DFT results

compound; theory; remark; work of separation W_sep [J/m2]
NiGe (101)/TlInSe2 (100) interface; r²SCAN+rVV10; this method failed a lab check: work of separation; 0.990